First-principles data

- CuInSn [F-43m], -1% uniaxial strain along [100]: DFT (PBEsol) volume 21 Å³/atom
- Ni3CuAl2 [#156], -1.2% (11-20) biaxial strain: DFT-LDA volume 11 Å³/atom
- C22H8NiO6S12 [#14], at 3 GPa: MGGAC calculated band gap 0.6 eV
- AuAgS4 [#13], +2% (001) biaxial strain: PET-OMat-S (machine-learned potential) volume 22 Å³/atom
- GeTi4C4Sn [#82]: MACE-MPA-0 (machine-learned potential) volume 15 Å³/atom
- TiAgAl3 [#156], at 20 GPa: HSE06 hybrid DFT calculated band gap 0.0 eV
- chalcopyrite CuAlSe2 [#122], uniaxially strained by +0.5% along [001]: SevenNet-l3i5 (machine-learned potential) energy relative to the unstrained cell 0.079 meV/atom, uniaxial stress, positive in tension 0.220 GPa
- Fe2CoB2 [Immm], at 10 GPa: DFT (PBEsol) volume 8 Å³/atom
- YNiSb [#216], +0.8% (001) biaxial strain: SCAN energy relative to the unstrained cell 1.739 meV/atom, mean in-plane stress, positive in tension 1.857 GPa
- V3As2 [#83]: PBEsol+DMFT calculated band gap 0.0 eV
- NaSeO4 [P-1]: MACE-MPA-0 (machine-learned potential) bulk modulus 28 GPa
- Fe2PdPt6 [#12]: SevenNet-0 (machine-learned potential) (remark: without LO-TO splitting) top optical phonon 194 cm-1